{"formula": "Bi4Sn2Sr3", "sg": "C2/c, monoclinic", "xc": "r2SCAN+rVV10", "electrons per atom (filled shells, Bi 6p)": 3.9, "band centre from the Fermi level (filled shells, Bi 6p) [eV]": -2.11}
{"formula": "C10H8Cl2N2S2Si", "sg": "P-1", "xc": "r2SCAN+rVV10", "electrons per atom (filled shells, C 2p)": 2.7, "band centre from the valence band top (filled shells, C 2p) [eV]": -5.26, "electrons per atom (filled shells, S 3p)": 4.2, "band centre from the valence band top (filled shells, S 3p) [eV]": -2.30, "electrons per atom (filled shells, Cl 3p)": 5.5, "band centre from the valence band top (filled shells, Cl 3p) [eV]": -2.34}
{"formula": "BiMg3", "sg": "I4/mmm, tetragonal", "xc": "DFT (r2SCAN)", "electrons per atom (filled shells, Bi 6s)": 1.9, "band centre from the Fermi level (filled shells, Bi 6s) [eV]": -11.50, "electrons per atom (filled shells, Bi 6p)": 4.5, "band centre from the Fermi level (filled shells, Bi 6p) [eV]": -3.36}
{"formula": "C12H8CdN8S2", "sg": "P-1", "xc": "r2SCAN+rVV10", "electrons per atom (filled shells, H 1s)": 0.7, "band centre from the valence band top (filled shells, H 1s) [eV]": -6.78, "electrons per atom (filled shells, S 3p)": 4.3, "band centre from the valence band top (filled shells, S 3p) [eV]": -1.88}
{"formula": "Sr2Pd2In", "sg": "Fdd2", "xc": "DFT (r2SCAN)", "electrons per atom (filled shells, Pd 4d)": 9.6, "band centre from the Fermi level (filled shells, Pd 4d) [eV]": -2.76, "electrons per atom (filled shells, In 5s)": 1.4, "band centre from the Fermi level (filled shells, In 5s) [eV]": -5.59, "electrons per atom (filled shells, In 5p)": 2.7, "band centre from the Fermi level (filled shells, In 5p) [eV]": -1.90}
{"formula": "Ba3LaIn4", "sg": "P4/mmm", "xc": "DFT (r2SCAN)", "electrons per atom (filled shells, In 5s)": 1.5, "band centre from the Fermi level (filled shells, In 5s) [eV]": -5.08, "electrons per atom (filled shells, In 5p)": 2.5, "band centre from the Fermi level (filled shells, In 5p) [eV]": -1.15}
{"formula": "CuIr3La6", "sg": "P21/m, monoclinic", "xc": "DFT (r2SCAN)", "electrons per atom (filled shells, Cu 3d)": 9.7, "band centre from the Fermi level (filled shells, Cu 3d) [eV]": -2.97}
{"formula": "Ag2TaBr8", "sg": "P2/m", "xc": "r2SCAN+rVV10", "electrons per atom (filled shells, Ag 4d)": 9.8, "band centre from the Fermi level (filled shells, Ag 4d) [eV]": -3.00, "electrons per atom (filled shells, Ta 5d)": 3.4, "electrons per atom (filled shells, Br 4p)": 5.3, "band centre from the Fermi level (filled shells, Br 4p) [eV]": -2.56}
{"formula": "ordered W0.5Mo0.5Be2", "sg": "P-3m1, trigonal", "xc": "DFT (r2SCAN)", "electrons per atom (filled shells, W 5d)": 4.8, "band centre from the Fermi level (filled shells, W 5d) [eV]": -2.55, "electrons per atom (filled shells, Mo 4d)": 5.1, "band centre from the Fermi level (filled shells, Mo 4d) [eV]": -2.38}
{"formula": "Ce2AgO2S2", "sg": "P-3m1", "xc": "DFT (r2SCAN)", "electrons per atom (filled shells, Ag 4d)": 9.7, "band centre from the Fermi level (filled shells, Ag 4d) [eV]": -3.86, "electrons per atom (filled shells, Ce 5d)": 1.4, "band centre from the Fermi level (filled shells, Ce 5d) [eV]": -4.05, "electrons per atom (filled shells, Ce 4f)": 1.0, "band centre from the Fermi level (filled shells, Ce 4f) [eV]": -1.35}
{"formula": "NiPd2S2", "sg": "Ibam, orthorhombic", "xc": "DFT (r2SCAN)", "electrons per atom (filled shells, Ni 3d)": 8.8, "band centre from the Fermi level (filled shells, Ni 3d) [eV]": -2.44, "electrons per atom (filled shells, Pd 4d)": 9.1, "band centre from the Fermi level (filled shells, Pd 4d) [eV]": -3.20, "electrons per atom (filled shells, S 3p)": 4.4, "band centre from the Fermi level (filled shells, S 3p) [eV]": -5.38}
{"formula": "AsBaF6Na", "sg": "P312, trigonal", "xc": "DFT (r2SCAN)", "electrons per atom (filled shells, Ba 5p)": 5.9, "band centre from the valence band top (filled shells, Ba 5p) [eV]": -10.81, "electrons per atom (filled shells, As 4s)": 1.8, "band centre from the valence band top (filled shells, As 4s) [eV]": -7.05, "electrons per atom (filled shells, As 4p)": 1.2, "band centre from the valence band top (filled shells, As 4p) [eV]": -5.36}
{"formula": "Cr2Na2O7", "sg": "P-1, triclinic", "xc": "DFT (r2SCAN)", "electrons per atom (filled shells, Cr 3d)": 3.9, "band centre from the valence band top (filled shells, Cr 3d) [eV]": -3.56, "electrons per atom (filled shells, O 2p)": 4.7, "band centre from the valence band top (filled shells, O 2p) [eV]": -2.03}
{"formula": "As4Au3La2Pd", "sg": "P-4m2, tetragonal", "xc": "DFT (r2SCAN)", "electrons per atom (filled shells, La 5d)": 2.0, "band centre from the Fermi level (filled shells, La 5d) [eV]": -3.09, "electrons per atom (filled shells, La 4f)": 0.2, "band centre from the Fermi level (filled shells, La 4f) [eV]": -1.72, "electrons per atom (filled shells, Pd 4d)": 9.2, "band centre from the Fermi level (filled shells, Pd 4d) [eV]": -3.01}
{"formula": "Cs3PbHg2F9", "sg": "P-3m1", "xc": "DFT (r2SCAN)", "electrons per atom (filled shells, Hg 5d)": 9.9, "band centre from the valence band top (filled shells, Hg 5d) [eV]": -4.92, "electrons per atom (filled shells, F 2p)": 5.7, "band centre from the valence band top (filled shells, F 2p) [eV]": -3.27}
{"formula": "MnNb3S6", "sg": "P6322, hexagonal", "xc": "DFT (r2SCAN)", "electrons per atom (filled shells, Mn 3d)": 5.3, "band centre from the Fermi level (filled shells, Mn 3d) [eV]": -3.27, "electrons per atom (filled shells, Nb 4d)": 4.1, "electrons per atom (filled shells, S 3p)": 4.5, "band centre from the Fermi level (filled shells, S 3p) [eV]": -3.82}
{"formula": "BaCeCl5", "sg": "C2/c, monoclinic", "xc": "r2SCAN+U", "electrons per atom (filled shells, Ba 5p)": 6.0, "band centre from the valence band top (filled shells, Ba 5p) [eV]": -12.44, "electrons per atom (filled shells, Ce 5d)": 1.5, "electrons per atom (filled shells, Ce 4f)": 1.2, "band centre from the valence band top (filled shells, Ce 4f) [eV]": -0.22, "electrons per atom (filled shells, Cl 3p)": 5.6}
{"formula": "O11Zr6", "sg": "Pmm2, orthorhombic", "xc": "DFT (r2SCAN)", "electrons per atom (filled shells, Zr 4d)": 1.8, "band centre from the valence band top (filled shells, Zr 4d) [eV]": -6.16, "electrons per atom (filled shells, O 2p)": 4.9, "band centre from the valence band top (filled shells, O 2p) [eV]": -5.66}
{"formula": "LaPd2Al2", "sg": "I4/mmm", "xc": "DFT (r2SCAN)", "electrons per atom (filled shells, La 5d)": 2.0, "band centre from the Fermi level (filled shells, La 5d) [eV]": -2.29, "electrons per atom (filled shells, La 4f)": 0.2, "band centre from the Fermi level (filled shells, La 4f) [eV]": -1.80, "electrons per atom (filled shells, Pd 4d)": 9.3, "band centre from the Fermi level (filled shells, Pd 4d) [eV]": -3.72}
{"formula": "Sc2MgRh4Ga", "sg": "P4/mmm", "xc": "DFT (r2SCAN)", "electrons per atom (filled shells, Ga 4p)": 2.3, "band centre from the Fermi level (filled shells, Ga 4p) [eV]": -3.36}
{"formula": "AgCuSe", "sg": "Pnma, orthorhombic", "xc": "DFT (r2SCAN)", "electrons per atom (filled shells, Ag 4d)": 9.9, "band centre from the valence band top (filled shells, Ag 4d) [eV]": -4.62, "electrons per atom (filled shells, Cu 3d)": 9.8, "band centre from the valence band top (filled shells, Cu 3d) [eV]": -2.50, "electrons per atom (filled shells, Se 4p)": 4.9, "band centre from the valence band top (filled shells, Se 4p) [eV]": -4.05}
{"formula": "Br6InRbZr", "sg": "P-31c, trigonal", "xc": "r2SCAN+rVV10", "electrons per atom (filled shells, Rb 4p)": 6.0, "band centre from the valence band top (filled shells, Rb 4p) [eV]": -10.11, "electrons per atom (filled shells, In 5s)": 1.9, "band centre from the valence band top (filled shells, In 5s) [eV]": -2.04, "electrons per atom (filled shells, In 5p)": 0.8, "electrons per atom (filled shells, Zr 4d)": 2.5}
{"formula": "CsS6TaU", "sg": "P312, trigonal", "xc": "r2SCAN+rVV10", "electrons per atom (filled shells, Cs 5p)": 6.0, "band centre from the valence band top (filled shells, Cs 5p) [eV]": -7.34, "electrons per atom (filled shells, U 6d)": 2.9, "electrons per atom (filled shells, U 5f)": 2.8, "band centre from the valence band top (filled shells, U 5f) [eV]": -1.03, "electrons per atom (filled shells, Ta 5d)": 3.5}
{"formula": "Cs4RbK3H8", "sg": "R-3m", "xc": "r2SCAN+rVV10", "electrons per atom (filled shells, H 1s)": 1.6, "band centre from the valence band top (filled shells, H 1s) [eV]": -0.62}
{"formula": "ErMnNi4", "sg": "F-43m, cubic", "xc": "DFT (r2SCAN)", "electrons per atom (filled shells, Er 5d)": 2.7, "band centre from the Fermi level (filled shells, Er 5d) [eV]": -2.80, "electrons per atom (filled shells, Mn 3d)": 5.5, "band centre from the Fermi level (filled shells, Mn 3d) [eV]": -3.26, "electrons per atom (filled shells, Ni 3d)": 8.8, "band centre from the Fermi level (filled shells, Ni 3d) [eV]": -1.99}
{"formula": "HfSe4Sn", "sg": "P2/m, monoclinic", "xc": "r2SCAN+rVV10", "electrons per atom (filled shells, Hf 5d)": 2.5, "electrons per atom (filled shells, Sn 5s)": 1.3, "band centre from the Fermi level (filled shells, Sn 5s) [eV]": -7.75, "electrons per atom (filled shells, Sn 5p)": 2.0, "electrons per atom (filled shells, Se 4p)": 4.5, "band centre from the Fermi level (filled shells, Se 4p) [eV]": -2.25}
{"formula": "Ba2Zn2Sb2O", "sg": "P63/mmc", "xc": "r2SCAN+rVV10", "electrons per atom (filled shells, Sb 5p)": 4.7, "band centre from the valence band top (filled shells, Sb 5p) [eV]": -1.92, "electrons per atom (filled shells, O 2p)": 5.3, "band centre from the valence band top (filled shells, O 2p) [eV]": -3.18}
{"formula": "B5La2Os2Re", "sg": "C2, monoclinic", "xc": "DFT (r2SCAN)", "electrons per atom (filled shells, Os 5d)": 6.8, "band centre from the Fermi level (filled shells, Os 5d) [eV]": -3.73, "electrons per atom (filled shells, B 2p)": 2.4, "band centre from the Fermi level (filled shells, B 2p) [eV]": -4.41}
{"formula": "Ga41V8", "sg": "R-3, rhombohedral", "xc": "DFT (r2SCAN)", "electrons per atom (filled shells, V 3d)": 4.2, "band centre from the Fermi level (filled shells, V 3d) [eV]": -1.92, "electrons per atom (filled shells, Ga 4s)": 1.1, "band centre from the Fermi level (filled shells, Ga 4s) [eV]": -6.35, "electrons per atom (filled shells, Ga 4p)": 2.0, "band centre from the Fermi level (filled shells, Ga 4p) [eV]": -4.10}
{"formula": "Sc2ZrTe4", "sg": "C2/m", "xc": "r2SCAN+rVV10", "electrons per atom (filled shells, Te 5p)": 4.6, "band centre from the Fermi level (filled shells, Te 5p) [eV]": -3.51}
{"formula": "SbZr5", "sg": "Cmmm, orthorhombic", "xc": "DFT (r2SCAN)", "electrons per atom (filled shells, Zr 4d)": 3.1, "band centre from the Fermi level (filled shells, Zr 4d) [eV]": -1.48, "electrons per atom (filled shells, Sb 5s)": 1.5, "band centre from the Fermi level (filled shells, Sb 5s) [eV]": -10.40, "electrons per atom (filled shells, Sb 5p)": 3.7, "band centre from the Fermi level (filled shells, Sb 5p) [eV]": -3.88}
{"formula": "BaBiO(BO3)", "sg": "Pnma", "xc": "DFT (r2SCAN)", "electrons per atom (filled shells, Ba 5p)": 5.9, "band centre from the valence band top (filled shells, Ba 5p) [eV]": -10.14, "electrons per atom (filled shells, Bi 6s)": 1.7, "band centre from the valence band top (filled shells, Bi 6s) [eV]": -7.97, "electrons per atom (filled shells, Bi 6p)": 1.5, "band centre from the valence band top (filled shells, Bi 6p) [eV]": -2.49}